Computed values

[GGA-PBE] hexagonal IrAl5Cu [P-6m2], +1.5% biaxial strain in the (0001) plane: V/N = 15 Å³/atom
[HSEsol] tetragonal BaSrTi2O6 [P4/mmm]: calculated E_gap = 3.2 eV; vs measured: Ba0.5Sr0.5TiO3 (alloy, Pm-3m): optical gap = 3.05 eV (film, spin-coated at 5500 rpm on Si(100), annealed 850 C, reflectance Tauc plot)
[DFT-LDA] SnPbSSe, two-dimensional structure: calculated E_gap = 0.8 eV
[rigid-ion Morse (force field)] tetragonal Ba2ZrSnO6 [P4/mmm]: V/N = 14 Å³/atom
[PET-MAD-S 1.6 (machine-learned potential)] trigonal CdZnSSe [P3m1], -0.75% biaxial strain in the (0001) plane: V/N = 24 Å³/atom
[optB88-vdW] monoclinic WNbTe4 [P21/m]: density of states N(E) averaged over approximately EF ± 0.4 eV = 0.514 states/eV per atom
[r2SCAN meta-GGA] monoclinic WSiC2 [Cm], -2.4% biaxial strain in the (001) plane: V/N = 11 Å³/atom
[PBE+rVV10L] B2NAs [P-6m2], on the lattice of B2NP: calculated E_gap = 0.0 eV
[SevenNet-l3i5 (machine-learned potential)] Mn2HfTiO6 [R3] (remark: without LO-TO splitting): highest-frequency Γ mode without LO–TO splitting = 730 cm⁻¹
[GGA-PBE] tetragonal SrCaCr2Bi4 [P4mm] (remark: not the ground state; doubtful): density of states N(E) averaged over approximately EF ± 0.2 eV = 0.553 states/eV per atom
[r2SCAN+rVV10] RuIr [Pm-3m] (remark: doubtful: the cell is unstable against strain in DFT): C11 = 127.5 GPa, C12 = 350.4 GPa, C44 = 177.3 GPa
[GGA-PBEsol] tetragonal CsRbPb2I6 [P4/mmm]: formation energy from the elements = -1.1 eV/atom